zinc-blende GaAs (F$\bar{4}$3m), Sn-As pair (Sn$_{Ga}$–As$_{Ga}$), charge 0, spin 1/2, about Cs symmetry, nucleus: As with 4 Ga at 2.44 to 2.45 Å, 5.57 Å from the atom with the most spin, mean of 2 alike by DD-PBE0 on HSE06 geometries => quadrupole coupling eQVzz/h of ⁷⁵As -12.5 MHz, net spin on the atom (in its Voronoi cell) 0.014 electrons